Calculated properties

SevenNet-l3i5+D3(BJ) (machine-learned potential) run on Cu₂SiS₃ (Cmc2₁), In_Si, substituted fraction x = 1/6 finished: substitution energy = 0.63 eV
SevenNet-l3i5 (machine-learned potential) run on Sc₂HfN₃ (P3̄m1), C_N (next to 3 Hf and 3 Sc), substituted fraction x = 1/12 finished: substitution energy = 1.99 eV
HSE run on LaNi₂O₄ (C2/c), Y_La, substituted fraction x = 1/4 (remark: doubtful: the cells may be in different spin or electronic states, so their differences needn't come from the stated change) finished: substitution energy = -0.74 eV
HSE run on Sc₂AsS (R3̄m), La_Sc, substituted fraction x = 1/14 finished: substitution energy = 0.14 eV
r²SCAN run on Rb₂Zn₃S₄ (Ibam), Se_S, substituted fraction x = 1/16 finished: substitution energy = 0.24 eV
SOGGA run on Hf₂CoAl₈ (Cmmm), Pb_Al (site 1 of 3), substituted fraction x = 1/24 (remark: doubtful: it includes the strain energy of another functional's geometry) finished: substitution energy = 1.74 eV
SCAN+rVV10 run on In₃S₄ (I4₁/amd), Zn_In (6-fold site), substituted fraction x = 1/12 (remark: doubtful: it includes the strain energy of another functional's geometry) finished: substitution energy = -0.62 eV
LDA run on MgInAlTe4 (I-4), Cd substituting for In, 1 in 5 (remark: doubtful: it includes the strain energy of another functional's geometry) finished: substitution energy = 0.72 eV